Calculated properties

Ba2Zn2As2O in I4/mmm, no. 139 by DFT (r2SCAN) -> heat of formation -1.1 eV atom⁻¹
hexagonal La2O2S, +4.5% (0001) biaxial strain by B3PW91 -> calculated electronic band gap 4.6 eV